Simulation summary

| compound | space group | theory | conduction-band effective mass [m_0] |
|---|---|---|---|
| Be2Si2PSb3 | C2 | rVV10 | 0.36 |